First-principles data

DFT (r2SCAN) predicts that Sr5Sn2 in Ibam has a PDOS(EF) of strontium 4d orbitals per eV per atom of Sr of 0.11, a PDOS(EF) of tin 5s orbitals per eV per atom of Sn of 0.007 and a PDOS(EF) of tin 5p orbitals per eV per atom of Sn of 0.074.